Computed values

[r2SCAN+SOC] AsCuO4Pb (P-1), (010) face, 11.4-Å-thick slab: calculated band gap E_g = 2.10 eV
[PBEsol] Al3CoCuRh (Amm2), (010) face, 6.2-Å-thick slab: work function Φ = 4.81 eV